Computed values

Crystal & Symmetry & Functional & Remark & Enthalpy of formation [eV atom⁻¹] \\
\hline
CoPtGeSi & Pmn21 & r2SCAN meta-GGA & - & -0.43 \\
Sb₂TiAlO₆ & Pmm2 & r2SCAN meta-GGA & doubtful: it includes the strain energy of another functional's geometry & -2.19 \\
ScTaC2 & R-3m & DFT (PBEsol) & - & -0.77 \\
TaSiC₂ & P3m1 & PET-OMat-S (machine-learned potential) & - & -0.04 \\